Task: estimate the PBEsol result for a (112̄0) slab of In₂GaSb₃ (space group P3m1) (thickness t = 9.0 Å).
Answer: mean nearest-neighbor separation 2.727 Å, distance between the top and bottom atomic planes of the slab 7.615 Å and minimum atomic pair distance r_min 2.634 Å

Q: What does r²SCAN+rVV10 give for a neutral As-on-P antisite (site 6 of 6) in Al5InGa2P6As2 (space group P1) (32-atom cell, from the pure elements) (remark: doubtful: it includes the strain energy of another functional's geometry)?
A: The energy of formation is 0.17 eV.